DFT results

defect complex of an oxygen vacancy and an added hydrogen atom near the a-SiO2/a-InGaZnO4 heterointerface, 0.8 Å into the a-InGaZnO4 from interface 1
functional: HSE06
remark: one site in one model; a lower structure may be missing; the passivant doesn't stay bonded at the defect; binding against interstitial H probably comes from the glass's unlike sites, not an attraction; includes a wider rearrangement of the stack; not checked against measurements
EB, positive when bound, relative to interstitial H 4.1 Å deep in amorphous SiO2, EF at the centre of the amorphous InGaZnO4 gap: 1.12 eV